[DFT-PBE] B1 MgO, (001) biaxial strain, ε = -2.4%: electron effective mass = 0.35 m₀
[PW91] ScTlS2 (space group P6_3/mmc), (10-10) biaxial strain, ε = +2.4% (remark: doubtful): electron effective mass = 1.46 m₀
[optB86b-vdW] SnGe3TeSe3 (space group Pm), +2.4% biaxial strain parallel to (001), zero out-of-plane strain: electron effective mass = 0.27 m₀
[DFT (LDA)] RbBiF6 (space group R-3): electron effective mass = 0.97 m₀
[DFT-PBE] ScBN2 (space group Cm), +2% biaxial strain parallel to (001), zero out-of-plane strain: electron effective mass = 0.93 m₀
[PBE+D3(BJ)] AlSb (space group F-43m), -0.5% uniaxial strain along [111] (remark: doubtful: the k-points may have missed a band edge, or a crossing of bands): electron effective mass = 0.34 m₀ [experiment: unstrained AlSb (F-43m): electron mass = 0.3 m_e (optical)]
[GLLB-SC] GaAlO3 (space group R3), (0001) biaxial strain, ε = +2.25%: electron effective mass = 0.36 m₀
[DFT (LDA)] GeSiO4 (space group F-43m): electron effective mass = 0.53 m₀